Simulation summary

Calculations on the (001) surface plane of Ni₃V₂ in No. 63 (8.2 Å film) with PBEsol (remark: doubtful) yield a net magnetic moment μ of 0.0 μB per atom.
Calculations on BaCoSeSO8 in Cm with PBEsol yield a net magnetic moment μ of 0.2 μB per atom.
Calculations on a (001)-oriented film of F₈Ni₂Pt (about 8 Å thick (on the ordered crystal's own axes)) with HSE06 (remark: not the ground state) yield a net magnetic moment μ of 0.4 μB per atom.
With HSE06, we obtain for a (100) film of BaTiNiAs2 (about 12 Å thick, with Hf for the outermost Ti) a net magnetic moment μ of 0.0 μB per atom.
With r²SCAN, we obtain for Co10Ni3Pt3 in Imm2 a net magnetic moment μ of 1.4 μB per atom.
With HSE06, we obtain for the (11-20) surface plane of Co₃Ni₂Pt in No. 156 (5.1 Å film) a net magnetic moment μ of 1.4 μB per atom.
With r²SCAN, we obtain for the (110) surface plane of Cu₅NiPt₄ in No. 12 (10.9 Å film) a net magnetic moment μ of 0.1 μB per atom.
With r²SCAN, we obtain for the (100) surface plane of Ni₄Pd₃Pt in No. 139 (3.8 Å film) a net magnetic moment μ of 0.7 μB per atom.
Calculations on Fe₁₀Si in No. 12 with HSE06 yield a net magnetic moment μ of 2.5 μB per atom.
Calculations on B₂Fe₂Gd in No. 139 with r²SCAN yield a net magnetic moment μ of 1.8 μB per atom.
With HSE06, we obtain for Al₂Co₃Ir₂Ni in No. 47 a net magnetic moment μ of 0.9 μB per atom.
Calculations on the (110) surface plane of NaCl-type dysprosium monosulfide (3.9 Å film) with PBEsol (remark: not the ground state) yield a net magnetic moment μ of 2.2 μB per atom.
Calculations on the (11-20) surface of Ru7Co in P-6m2 (4.0 Å film) with PBEsol yield a net magnetic moment μ of 0.2 μB per atom.
Calculations on the (110) surface plane of Al₂FeMn in No. 225 (8.2 Å film) with LDA yield a net magnetic moment μ of 0.9 μB per atom.
With HISS, we obtain for the (110) surface of LiBa2RuO6 in Fm-3m (8.5 Å film) a net magnetic moment μ of 0.1 μB per atom.
Calculations on Ni₃Pt in No. 166 with HSE06 yield a net magnetic moment μ of 1.0 μB per atom. As measured, Ni0.75Pt0.25 (alloy) has a saturation moment per atom of 0.44 μB.